Calculated properties

| Compound | System | Theory | Remark | Initial-state In 1s binding-energy shift (relative to its element's mean in the defect-free film) [eV] | Initial-state In 1s binding-energy shift (relative to the same atom without the defect) [eV] |
|---|---|---|---|---|---|
| a-InGaZnO4 (low density, 4.75 g/cc) | In atom (bonded to 5 O and 1 H; to 5 O without the defect; 2.03 Å from the defect) at interstitial H (charge -1; as H on metal; nearest metals Ga at 1.7 Å, In at 2.0 Å, In at 2.4 Å, In at 3.2 Å and Ga at 3.4 Å) | r2SCAN | not checked against measurements; a learned potential made the glass; usually not the lowest form at this charge; without the cell's charged background, about 0.2 eV higher per unit of positive charge; with the core hole its sign may differ | -0.30 | -0.42 |